Task: estimate the WC result for the (110) surface plane of MnP-type zirconium monotelluride (10.0 Å film).
Answer: electronic density of states near the Fermi level (within about 0.2 eV) 0.841 states/eV per atom

Q: What does DFT (LDA) give for a (11-20)-oriented film of Ni$_{2}$Ga$_{2}$Al (about 8 Å thick (on the ordered crystal's own axes), with Si for the outermost Al)?
A: The electronic density of states near the Fermi level (within about 0.2 eV) is 0.426 states/eV per atom.

Task: estimate the DFT (LDA) result for the (010) surface plane of Pd$_{2}$InSb (space group P2$_{1}$/c, no. 14) (9.4 Å film) (remark: doubtful).
Answer: electronic density of states near the Fermi level (within about 0.2 eV) 0.500 states/eV per atom

Task: estimate the hybrid DFT (HSE06) result for the (100) surface of SrAg2Al2 (space group I4/mmm) (6.5 Å film).
Answer: electronic density of states near the Fermi level (within about 0.2 eV) 0.360 states/eV per atom

Task: estimate the DFT (PBEsol) result for the (110) surface plane of TiCu$_{2}$Ga (space group Fm-3m, no. 225) (6.3 Å film).
Answer: electronic density of states near the Fermi level (within about 0.2 eV) 0.774 states/eV per atom

Task: estimate the DFT (PBEsol) result for the (001) surface of Pt2Ni (space group I4/mmm) (16.5 Å film).
Answer: electronic density of states near the Fermi level (within about 0.2 eV) 1.465 states/eV per atom, DOS spin polarization near E$_{F}$ -37.79 %, largest atomic spin magnetic moment 0.843 Bohr magnetons and orbital magnetic moment of the most magnetic element 0.023 Bohr magnetons

Task: estimate the r2SCAN+SOC result for the (10-10) surface plane of Sc$_{2}$Rh$_{3}$Ga (space group P-3m1, no. 164) (7.6 Å film).
Answer: electronic density of states near the Fermi level (within about 0.2 eV) 0.530 states/eV per atom

Q: What does hybrid DFT (HSE06) give for the (001) surface plane of W$_{2}$GeSi$_{3}$ (space group P2$_{1}$/m, no. 11) (7.9 Å film)?
A: The electronic density of states near the Fermi level (within about 0.2 eV) is 0.345 states/eV per atom.

Task: estimate the HSEsol result for TaAlSi (space group P3$_{2}$12, no. 153).
Answer: electronic density of states near the Fermi level (within about 0.2 eV) 0.319 states/eV per atom

Task: estimate the hybrid DFT (HSE06) result for the (100) surface plane of RuPtNi$_{2}$ (space group I-4m2, no. 119) (7.3 Å film).
Answer: electronic density of states near the Fermi level (within about 0.2 eV) 0.861 states/eV per atom

Task: estimate the DFT (r2SCAN) result for the (10-10) surface plane of BaRh$_{2}$Sn (space group P6$_{3}$/mmc, no. 194) (3.9 Å film).
Answer: electronic density of states near the Fermi level (within about 0.2 eV) 0.978 states/eV per atom

Task: estimate the hybrid DFT (HSE06) result for the (001) surface plane of Pt$_{8}$Te (space group I4/mmm, no. 139) (7.9 Å film).
Answer: electronic density of states near the Fermi level (within about 0.2 eV) 0.725 states/eV per atom

Q: What does vdW-DF give for the (110) surface plane of LuAg$_{4}$ (space group I4/m, no. 87) (9.4 Å film)?
A: The electronic density of states near the Fermi level (within about 0.2 eV) is 0.404 states/eV per atom.

Q: What does hybrid DFT (HSE06) give for the (110) surface plane of Ti$_{4}$Ga$_{5}$Sn (space group P4/m, no. 83) (13.4 Å film)?
A: The electronic density of states near the Fermi level (within about 0.2 eV) is 0.476 states/eV per atom.

Q: What does r2SCAN+SOC give for the (110) surface of ZrTi2Nb6 (space group C2/m) (8.3 Å film)?
A: The electronic density of states near the Fermi level (within about 0.2 eV) is 1.168 states/eV per atom.

Q: What does DFT (r2SCAN) give for the (110) surface plane of Fe$_{3}$CoNi (space group P4mm, no. 99) (6.9 Å film)?
A: The electronic density of states near the Fermi level (within about 0.2 eV) is 0.880 states/eV per atom, the DOS spin polarization near E$_{F}$ is -65.58 % and the largest atomic spin magnetic moment is 3.132 Bohr magnetons.

Task: estimate the MS-PBEl result for the (001) surface plane of TaPd$_{3}$ (space group Pmmn, no. 59) (9.7 Å film).
Answer: electronic density of states near the Fermi level (within about 0.2 eV) 0.575 states/eV per atom

Task: estimate the DFT (PBEsol) result for BaZnBiSb (space group I4/mmm, no. 139).
Answer: electronic density of states near the Fermi level (within about 0.2 eV) 0.196 states/eV per atom, G$_{Hill}$ 23.25 GPa, Young's modulus (Voigt–Reuss–Hill average) 58.41 GPa, C$_{11}$ 77.95 GPa, C$_{12}$ 35.61 GPa and C$_{13}$ 24.91 GPa

Task: estimate the DFT (r2SCAN) result for the (110) surface plane of Y$_{2}$Ni$_{3}$ (space group Cmce, no. 64) (4.4 Å film).
Answer: electronic density of states near the Fermi level (within about 0.2 eV) 0.691 states/eV per atom

Task: estimate the DFT (LDA) result for the (001) surface of ZrGa2Al3 (space group C2/c) (11.7 Å film).
Answer: electronic density of states near the Fermi level (within about 0.2 eV) 0.348 states/eV per atom

Task: estimate the DFT (r2SCAN) result for a (101)-oriented film of Hf$_{2}$Ni$_{2}$Ga (about 12 Å thick (on the ordered crystal's own axes), with Pt for the outermost Ni).
Answer: electronic density of states near the Fermi level (within about 0.2 eV) 0.661 states/eV per atom

Task: estimate the vdW-DF-cx result for the (110) surface of La2PdAs (space group Cmcm) (8.1 Å film).
Answer: electronic density of states near the Fermi level (within about 0.2 eV) 0.734 states/eV per atom

Q: What does DFT (PBEsol) give for the (110) surface plane of plutonium bismuthide (PuBi) (space group Fm-3m, no. 225) (6.7 Å film) (remark: not the ground state)?
A: The electronic density of states near the Fermi level (within about 0.2 eV) is 5.748 states/eV per atom, the DOS spin polarization near E$_{F}$ is 90.87 % and the largest atomic spin magnetic moment is 5.172 Bohr magnetons.

Task: estimate the DFT (PBEsol) result for CsBiN (space group C2/m, no. 12).
Answer: electronic density of states near the Fermi level (within about 0.2 eV) 0.541 states/eV per atom

Task: estimate the DFT (r2SCAN) result for the (110) surface of Hf4MnFe3 (space group P4/mmm) (4.4 Å film).
Answer: electronic density of states near the Fermi level (within about 0.2 eV) 1.085 states/eV per atom, DOS spin polarization near E$_{F}$ -45.23 % and largest atomic spin magnetic moment 3.311 Bohr magnetons

Q: What does DFT (PBEsol) give for LaIrGe$_{2}$ (space group Cmcm, no. 63)?
A: The electronic density of states near the Fermi level (within about 0.2 eV) is 0.529 states/eV per atom.

Q: What does hybrid DFT (HSE06) give for BaPdZn$_{2}$ (space group R3m, no. 160)?
A: The electronic density of states near the Fermi level (within about 0.2 eV) is 0.493 states/eV per atom and the Fermi-surface average of v$_{F}$ is 6.254 10⁵ m/s.

Task: estimate the DFT (r2SCAN) result for the (110) surface of Sc3TiIr4 (space group P4/mmm) (10.9 Å film).
Answer: electronic density of states near the Fermi level (within about 0.2 eV) 0.639 states/eV per atom

Task: estimate the DFT (PBEsol) result for the (101) surface plane of TaIr$_{2}$ (space group I4$_{1}$/amd, no. 141) (7.7 Å film).
Answer: electronic density of states near the Fermi level (within about 0.2 eV) 0.741 states/eV per atom

Task: estimate the r2SCAN+SOC result for the (100) surface plane of Zr$_{2}$PdSi$_{2}$ (space group Immm, no. 71) (5.7 Å film).
Answer: electronic density of states near the Fermi level (within about 0.2 eV) 0.621 states/eV per atom

Q: What does BEEF-vdW give for the (110) surface of Y2IrIn (space group P4/mmm) (7.3 Å film)?
A: The electronic density of states near the Fermi level (within about 0.2 eV) is 0.833 states/eV per atom.

Q: What does DFT (PBEsol) give for Au$_{3}$Cu (space group Pmmn, no. 59)?
A: The electronic density of states near the Fermi level (within about 0.2 eV) is 0.304 states/eV per atom.